Relaxed structures from a DFT study of interstitial V at the 90° Shockley partial in Si (Fd-3m)

They can include metastable forms and reference structures, such as a clean host or a free molecule. Learned potentials proposed many of the starting structures, and made any amorphous part.

The defect in the dipole's cell (Si576V, net moment 1 μB), relaxed in r2SCAN:
577
Lattice="18.8602 -18.9094 0.0129 21.0645 18.9094 -0.0214 0 0 15.3992" pbc="T T T"
Si 19.633 -16.154 0.01
Si 21.822 -15.345 0.015
Si 21.737 -12.987 0.013
Si 17.258 -12.24 0.01
Si 23.923 -12.152 0.014
Si 10.541 -9.878 0.014
Si 17.248 -9.867 0.011
Si 23.911 -9.807 0.014
Si 19.479 -9.069 0.013
Si 19.523 -6.706 0.017
Si 26.161 -6.672 0.013
Si 8.266 -5.883 0.008
Si 15.076 -5.908 0.008
Si 21.754 -5.907 0.018
Si 28.378 -5.899 0.034
Si 34.874 -3.706 0.027
Si 21.865 -3.55 0.024
Si 15.178 -3.54 0.009
Si 3.69 -2.755 0.013
Si 17.454 -2.766 0.014
Si 24.096 -2.746 0.027
Si 17.744 -0.416 0.022
Si 24.314 -0.392 0.036
Si 1.09 0.395 0.015
Si 19.983 0.39 0.012
Si 26.546 0.408 0.04
Si 33.887 2.606 0.032
Si 20.251 2.74 0.018
Si 26.919 2.748 0.034
Si 7.336 2.793 0.001
Si 13.741 2.89 0.023
Si 22.494 3.546 0.022
Si 15.951 3.595 0.015
Si 16.015 5.929 0.014
Si 22.609 5.904 0.013
Si 29.307 5.862 0.035
Si 31.569 6.623 0.013
Si 18.228 6.693 0.009
Si 24.848 6.692 0.018
Si 18.258 9.037 0.006
Si 11.646 9.063 -0.005
Si 24.889 9.055 0.006
Si 13.857 9.808 0.028
Si 20.461 9.841 -0.001
Si 27.124 9.839 0.013
Si 20.435 12.196 -0.008
Si 27.108 12.212 -0.003
Si 16.049 12.881 -0.003
Si 22.641 12.994 -0.01
Si 22.549 15.351 -0.017
Si 28.483 -3.545 0.06
Si 30.694 -2.748 0.127
Si 3.355 -0.397 0.073
Si 7.633 0.43 0.068
Si 29.217 3.483 0.077
Si 13.843 12.137 0.059
Si 13.352 0.607 0.27
Si 31.293 -0.46 0.527
Si 11.137 0.615 1.26
Si 11.731 -3.429 1.807
Si 33.358 -0.665 1.794
Si 37.646 0.374 1.835
Si 10.573 2.866 1.763
Si 16.272 -16.176 1.906
Si 18.485 -15.362 1.921
Si 18.406 -13.005 1.93
Si 25.023 -12.954 1.924
Si 13.88 -12.277 1.931
Si 20.617 -12.206 1.933
Si 13.89 -9.88 1.926
Si 20.597 -9.848 1.934
Si 27.192 -9.811 1.913
Si 16.13 -9.076 1.939
Si 29.411 -9.09 1.932
Si 9.429 -9.044 1.943
Si 22.807 -9.042 1.939
Si 29.417 -6.77 1.941
Si 16.173 -6.698 1.944
Si 22.847 -6.691 1.941
Si 9.442 -6.639 1.928
Si 18.421 -5.917 1.944
Si 25.064 -5.901 1.937
Si 11.695 -5.83 1.869
Si 4.844 -3.529 1.941
Si 25.167 -3.55 1.944
Si 20.78 -2.758 1.949
Si 14.069 -2.708 1.914
Si 27.607 -0.408 1.936
Si 16.964 2.744 1.945
Si 4.072 2.764 1.928
Si 32.677 3.367 1.948
Si 19.189 3.534 1.947
Si 6.223 3.613 1.904
Si 12.707 3.726 1.927
Si 32.701 5.784 1.926
Si 19.297 5.888 1.936
Si 25.959 5.902 1.95
Si 12.732 6.034 1.936
Si 14.95 6.725 1.94
Si 21.517 6.694 1.938
Si 8.341 6.775 1.865
Si 28.257 9.049 1.943
Si 14.961 9.05 1.948
Si 21.559 9.053 1.929
Si 17.166 9.816 1.934
Si 23.781 9.851 1.929
Si 17.143 12.152 1.934
Si 23.764 12.215 1.92
Si 19.321 12.983 1.912
Si 25.986 13.015 1.922
Si 19.229 15.337 1.9
Si 21.41 16.144 1.901
Si 21.046 18.496 1.881
Si 31.606 -5.997 2.005
Si 18.529 -3.553 1.952
Si 33.794 -2.943 1.951
Si 27.385 -2.769 1.966
Si 7.068 -2.703 1.953
Si 14.535 -0.378 2.017
Si 21.003 -0.403 1.962
Si 4.485 0.418 1.991
Si 16.755 0.39 1.974
Si 23.242 0.408 1.953
Si 30.332 2.646 2.012
Si 23.577 2.754 1.955
Si 25.852 3.536 1.975
Si 28.221 6.659 1.976
Si 31.601 -3.667 2.059
Si 6.797 -0.336 2.103
Si 29.845 0.321 2.224
Si 11.24 -0.344 3.467
Si 34.332 0.328 3.701
Si 9.464 3.688 3.698
Si 19.625 -16.151 3.848
Si 26.094 -9.063 3.846
Si 12.778 -9.041 3.844
Si 12.801 -6.64 3.825
Si 10.671 -2.652 3.755
Si 3.324 -0.401 3.847
Si 36.613 -0.427 3.771
Si 1.082 0.4 3.808
Si 26.533 0.377 3.84
Si 33.978 2.685 3.826
Si 13.679 2.779 3.834
Si 36.196 3.52 3.819
Si 9.447 6.013 3.768
Si 20.449 9.834 3.85
Si 20.426 12.19 3.838
Si 27.152 12.264 3.845
Si 22.629 12.99 3.839
Si 22.533 15.346 3.827
Si 18.133 16.134 3.829
Si 21.815 -15.344 3.859
Si 15.059 -13.022 3.85
Si 21.727 -12.993 3.859
Si 17.282 -12.221 3.856
Si 23.921 -12.192 3.858
Si 10.547 -9.874 3.863
Si 17.265 -9.856 3.858
Si 23.893 -9.848 3.86
Si 19.492 -9.064 3.861
Si 19.534 -6.704 3.864
Si 26.107 -6.734 3.861
Si 28.322 -6.028 3.862
Si 15.064 -5.879 3.868
Si 21.76 -5.905 3.867
Si 8.331 -5.803 3.862
Si 28.354 -3.719 3.873
Si 34.858 -3.656 3.886
Si 15.139 -3.501 3.877
Si 21.871 -3.55 3.868
Si 8.322 -3.387 3.851
Si 3.665 -2.758 3.852
Si 17.434 -2.752 3.881
Si 24.1 -2.753 3.868
Si 17.714 -0.402 3.948
Si 24.309 -0.398 3.863
Si 13.436 0.42 3.91
Si 19.977 0.39 3.918
Si 20.257 2.74 3.876
Si 26.968 2.711 3.897
Si 7.29 2.897 3.857
Si 15.897 3.541 3.865
Si 22.498 3.548 3.879
Si 29.342 5.829 3.912
Si 15.992 5.89 3.863
Si 22.617 5.91 3.864
Si 31.597 6.632 3.857
Si 18.209 6.668 3.859
Si 24.857 6.705 3.868
Si 11.641 6.774 3.857
Si 18.248 9.014 3.853
Si 11.642 9.094 3.864
Si 24.906 9.076 3.854
Si 13.861 9.814 3.872
Si 27.146 9.877 3.858
Si 13.853 12.138 3.893
Si 16.044 12.92 3.864
Si 30.495 -2.868 4
Si 29.302 3.431 3.967
Si 7.709 0.608 4.117
Si 29.934 -0.612 4.454
Si 9.91 0.61 5.124
Si 27.749 -0.593 5.569
Si 10.44 2.855 5.631
Si 11.721 -3.439 5.741
Si 33.466 -0.441 5.69
Si 37.739 0.394 5.679
Si 8.353 6.753 5.719
Si 19.246 15.333 5.749
Si 21.132 18.509 5.73
Si 16.298 -16.163 5.769
Si 18.503 -15.359 5.782
Si 18.412 -13 5.785
Si 25.018 -12.94 5.798
Si 13.939 -12.213 5.777
Si 20.621 -12.207 5.788
Si 20.594 -9.851 5.79
Si 13.92 -9.836 5.768
Si 27.198 -9.822 5.768
Si 16.156 -9.053 5.783
Si 22.803 -9.054 5.787
Si 29.404 -9.059 5.8
Si 9.432 -9.047 5.789
Si 16.194 -6.686 5.783
Si 22.835 -6.707 5.793
Si 29.41 -6.736 5.809
Si 9.441 -6.646 5.785
Si 31.62 -6.009 5.829
Si 18.441 -5.909 5.79
Si 25.047 -5.931 5.789
Si 11.69 -5.837 5.764
Si 18.553 -3.551 5.793
Si 25.122 -3.593 5.798
Si 4.829 -3.539 5.77
Si 27.335 -2.878 5.786
Si 20.808 -2.754 5.799
Si 33.733 -2.81 5.766
Si 7.039 -2.704 5.765
Si 14.029 -2.703 5.826
Si 21.088 -0.405 5.82
Si 4.316 0.411 5.801
Si 23.333 0.401 5.819
Si 16.944 2.738 5.796
Si 4.065 2.775 5.775
Si 23.596 2.754 5.8
Si 19.176 3.525 5.792
Si 25.866 3.534 5.802
Si 32.854 3.502 5.782
Si 6.225 3.634 5.799
Si 12.653 3.584 5.761
Si 12.698 5.931 5.77
Si 19.292 5.88 5.783
Si 25.965 5.901 5.791
Si 32.783 5.876 5.771
Si 14.914 6.684 5.784
Si 21.512 6.69 5.784
Si 28.22 6.676 5.804
Si 14.943 9.021 5.79
Si 21.557 9.049 5.774
Si 28.257 9.06 5.783
Si 17.156 9.789 5.776
Si 23.777 9.847 5.774
Si 17.147 12.126 5.766
Si 23.758 12.209 5.762
Si 19.323 12.976 5.762
Si 25.977 13.009 5.762
Si 21.427 16.146 5.755
Si 31.604 -3.687 5.872
Si 6.528 -0.37 5.871
Si 16.588 0.397 5.87
Si 30.629 2.68 5.86
Si 14.266 -0.341 5.96
Si 31.276 0.372 6.068
Si 9.813 -0.372 7.309
Si 10.418 -2.681 7.596
Si 36.759 -0.422 7.625
Si 26.851 0.339 7.623
Si 34.556 0.364 7.567
Si 9.457 3.68 7.59
Si 9.437 6.004 7.647
Si 19.633 -16.15 7.713
Si 21.821 -15.345 7.718
Si 15.071 -13.004 7.708
Si 21.736 -12.987 7.715
Si 17.292 -12.206 7.714
Si 23.922 -12.155 7.716
Si 10.554 -9.867 7.715
Si 17.269 -9.84 7.714
Si 23.906 -9.812 7.716
Si 12.791 -9.057 7.696
Si 19.497 -9.052 7.717
Si 26.114 -9.026 7.695
Si 12.825 -6.671 7.676
Si 19.539 -6.691 7.721
Si 26.147 -6.685 7.714
Si 8.267 -5.88 7.707
Si 15.083 -5.902 7.71
Si 21.77 -5.896 7.723
Si 28.361 -5.918 7.735
Si 34.851 -3.66 7.651
Si 28.421 -3.572 7.745
Si 8.194 -3.506 7.696
Si 15.184 -3.535 7.712
Si 21.888 -3.537 7.729
Si 3.697 -2.75 7.711
Si 17.462 -2.763 7.719
Si 24.128 -2.742 7.729
Si 17.757 -0.414 7.732
Si 24.509 -0.402 7.688
Si 1.112 0.402 7.711
Si 20.003 0.387 7.726
Si 20.253 2.738 7.717
Si 27.026 2.705 7.683
Si 34.015 2.691 7.707
Si 7.331 2.795 7.7
Si 13.735 2.889 7.723
Si 29.331 3.444 7.72
Si 22.495 3.543 7.715
Si 36.221 3.539 7.691
Si 15.945 3.596 7.715
Si 29.358 5.841 7.708
Si 16.011 5.93 7.712
Si 22.609 5.902 7.709
Si 31.609 6.64 7.696
Si 11.641 6.748 7.691
Si 18.226 6.686 7.706
Si 24.848 6.691 7.708
Si 18.262 9.025 7.697
Si 11.643 9.074 7.702
Si 24.89 9.057 7.7
Si 13.86 9.806 7.715
Si 20.461 9.842 7.697
Si 27.121 9.851 7.7
Si 13.852 12.133 7.732
Si 20.44 12.196 7.685
Si 27.106 12.221 7.691
Si 16.046 12.914 7.671
Si 22.644 12.997 7.688
Si 22.559 15.354 7.68
Si 18.137 16.123 7.665
Si 30.642 -2.864 7.836
Si 3.369 -0.392 7.77
Si 7.625 0.431 7.765
Si 13.344 0.606 7.971
Si 31.197 -0.605 8.22
Si 11.129 0.615 8.96
Si 33.383 -0.645 9.291
Si 11.729 -3.427 9.507
Si 10.569 2.866 9.463
Si 16.304 -16.163 9.635
Si 18.508 -15.35 9.643
Si 18.417 -12.993 9.639
Si 25.024 -12.951 9.628
Si 13.895 -12.263 9.633
Si 20.627 -12.196 9.64
Si 13.898 -9.869 9.629
Si 20.606 -9.839 9.64
Si 27.193 -9.805 9.618
Si 16.138 -9.068 9.641
Si 29.406 -9.072 9.642
Si 9.431 -9.042 9.638
Si 22.817 -9.031 9.644
Si 16.181 -6.691 9.647
Si 22.863 -6.679 9.647
Si 9.442 -6.637 9.628
Si 18.431 -5.91 9.647
Si 25.082 -5.885 9.644
Si 11.695 -5.828 9.569
Si 4.845 -3.528 9.642
Si 33.799 -2.933 9.588
Si 14.067 -2.708 9.614
Si 21.088 -0.403 9.647
Si 23.375 0.391 9.615
Si 37.752 0.395 9.566
Si 16.962 2.747 9.643
Si 23.605 2.746 9.625
Si 4.072 2.766 9.632
Si 32.726 3.376 9.626
Si 19.188 3.535 9.642
Si 25.879 3.512 9.606
Si 6.223 3.615 9.607
Si 12.704 3.726 9.627
Si 32.723 5.793 9.618
Si 19.296 5.888 9.634
Si 25.971 5.886 9.618
Si 12.73 6.034 9.635
Si 14.947 6.726 9.637
Si 21.516 6.694 9.632
Si 28.223 6.673 9.622
Si 8.341 6.779 9.57
Si 14.96 9.052 9.641
Si 21.559 9.053 9.625
Si 28.256 9.059 9.618
Si 17.169 9.805 9.615
Si 23.781 9.851 9.624
Si 17.153 12.136 9.591
Si 23.764 12.215 9.618
Si 19.33 12.973 9.608
Si 25.986 13.016 9.621
Si 19.244 15.324 9.588
Si 21.422 16.14 9.599
Si 21.114 18.499 9.6
Si 29.414 -6.746 9.657
Si 31.627 -6.048 9.692
Si 31.639 -3.737 9.746
Si 18.544 -3.546 9.655
Si 25.196 -3.531 9.657
Si 20.802 -2.752 9.653
Si 7.068 -2.702 9.654
Si 27.421 -2.748 9.682
Si 14.531 -0.378 9.715
Si 27.755 -0.403 9.682
Si 4.486 0.42 9.697
Si 16.75 0.393 9.671
Si 30.39 2.67 9.693
Si 6.798 -0.335 9.805
Si 30.004 0.345 9.946
Si 11.236 -0.344 11.166
Si 34.327 0.254 11.289
Si 36.637 -0.434 11.433
Si 9.464 3.687 11.399
Si 12.774 -9.042 11.544
Si 12.799 -6.64 11.526
Si 34.901 -3.72 11.494
Si 10.668 -2.652 11.455
Si 1.104 0.403 11.538
Si 33.921 2.614 11.54
Si 13.68 2.778 11.532
Si 36.161 3.485 11.54
Si 9.447 6.011 11.469
Si 31.582 6.626 11.537
Si 24.863 6.695 11.545
Si 18.247 9.019 11.548
Si 24.908 9.069 11.544
Si 20.451 9.83 11.55
Si 27.146 9.871 11.547
Si 20.427 12.185 11.539
Si 27.151 12.261 11.541
Si 16.064 12.87 11.521
Si 22.63 12.985 11.54
Si 22.534 15.341 11.53
Si 18.152 16.124 11.511
Si 19.641 -16.147 11.564
Si 21.828 -15.336 11.568
Si 15.038 -13.05 11.555
Si 21.738 -12.982 11.564
Si 17.268 -12.235 11.562
Si 23.933 -12.174 11.562
Si 10.546 -9.875 11.562
Si 17.259 -9.866 11.562
Si 23.914 -9.823 11.564
Si 19.489 -9.066 11.564
Si 26.117 -9.022 11.551
Si 19.538 -6.703 11.567
Si 26.153 -6.679 11.57
Si 15.062 -5.88 11.568
Si 21.768 -5.897 11.57
Si 28.368 -5.92 11.583
Si 8.329 -5.803 11.561
Si 28.46 -3.573 11.604
Si 15.139 -3.501 11.575
Si 21.891 -3.541 11.575
Si 8.32 -3.388 11.552
Si 3.666 -2.762 11.557
Si 17.434 -2.751 11.576
Si 24.128 -2.737 11.579
Si 3.338 -0.403 11.564
Si 17.726 -0.401 11.63
Si 24.393 -0.387 11.579
Si 13.433 0.42 11.607
Si 19.997 0.389 11.585
Si 26.646 0.406 11.578
Si 20.266 2.74 11.564
Si 26.939 2.754 11.566
Si 7.291 2.896 11.558
Si 15.898 3.545 11.563
Si 22.511 3.542 11.553
Si 29.224 3.523 11.561
Si 15.992 5.895 11.562
Si 22.621 5.905 11.552
Si 29.312 5.888 11.568
Si 18.209 6.672 11.557
Si 11.641 6.773 11.557
Si 11.642 9.092 11.563
Si 13.865 9.801 11.575
Si 13.861 12.12 11.597
Si 30.667 -2.823 11.687
Si 7.708 0.607 11.821
Si 31.057 -0.499 11.895
Si 9.91 0.608 12.826
Si 33.396 -0.847 13.103
Si 10.442 2.853 13.33
Si 11.719 -3.44 13.44
Si 33.826 -3.075 13.444
Si 37.696 0.373 13.38
Si 8.354 6.753 13.418
Si 19.237 15.328 13.45
Si 21.106 18.502 13.438
Si 16.283 -16.184 13.469
Si 18.493 -15.366 13.487
Si 18.406 -13.007 13.487
Si 25.021 -12.939 13.499
Si 13.885 -12.274 13.477
Si 20.618 -12.204 13.489
Si 13.888 -9.877 13.468
Si 20.599 -9.846 13.49
Si 27.198 -9.823 13.467
Si 9.426 -9.051 13.487
Si 16.131 -9.081 13.482
Si 29.401 -9.063 13.497
Si 22.812 -9.038 13.487
Si 16.179 -6.705 13.481
Si 22.856 -6.685 13.495
Si 29.409 -6.741 13.51
Si 9.439 -6.648 13.484
Si 31.618 -6.041 13.542
Si 18.428 -5.921 13.487
Si 25.074 -5.886 13.494
Si 11.688 -5.838 13.463
Si 18.543 -3.559 13.488
Si 4.828 -3.547 13.474
Si 25.182 -3.536 13.51
Si 20.796 -2.758 13.492
Si 27.414 -2.773 13.532
Si 7.037 -2.707 13.468
Si 14.028 -2.702 13.523
Si 21.066 -0.406 13.499
Si 4.323 0.41 13.515
Si 23.301 0.409 13.49
Si 16.95 2.74 13.491
Si 30.277 2.724 13.505
Si 4.075 2.774 13.479
Si 23.579 2.76 13.493
Si 32.665 3.404 13.458
Si 19.184 3.528 13.485
Si 6.231 3.634 13.501
Si 12.656 3.581 13.459
Si 25.84 3.552 13.494
Si 32.697 5.816 13.476
Si 12.701 5.926 13.467
Si 19.295 5.886 13.482
Si 25.951 5.913 13.486
Si 14.916 6.684 13.488
Si 21.519 6.686 13.479
Si 28.205 6.684 13.499
Si 14.944 9.022 13.499
Si 21.558 9.045 13.473
Si 28.249 9.063 13.482
Si 17.156 9.79 13.476
Si 23.781 9.838 13.471
Si 17.145 12.127 13.465
Si 23.758 12.201 13.463
Si 19.322 12.972 13.464
Si 25.978 12.999 13.465
Si 21.419 16.141 13.456
Si 31.622 -3.728 13.598
Si 6.532 -0.373 13.579
Si 27.623 -0.421 13.56
Si 16.592 0.398 13.555
Si 14.269 -0.34 13.653
Si 29.839 0.349 13.678
V 32.16 0.904 13.915
Si 9.819 -0.374 15.01
Si 10.419 -2.682 15.296
Si 36.597 -0.428 15.271
Si 34.297 0.249 15.291
Si 9.461 3.678 15.29
Si 9.439 6.001 15.345
Si 15.025 -13.057 15.402
Si 12.778 -9.07 15.395
Si 26.119 -9.017 15.392
Si 12.819 -6.68 15.374
Si 8.195 -3.509 15.395
Si 36.135 3.473 15.357
Si 11.644 6.74 15.386
Si 18.128 16.132 15.367
